{"compound": "NbFeCa2O6", "space_group": "P21/c, No. 14", "method": "r2SCAN+U shifted to the HSE06 gap", "direct absorption edge (α = 1 μm⁻¹) [eV]": 3.76, "theoretical onset–gap separation (E_onset − E_gap) [eV]": 0.22, "direct absorption edge (α = 10 μm⁻¹) [eV]": 4.28, "optical absorption coefficient for vertical transitions at a wavelength of 589 nm [per μm]": 0.00, "photovoltaic efficiency limit of a 0.5 μm film from direct optical transitions [%]": 0.4}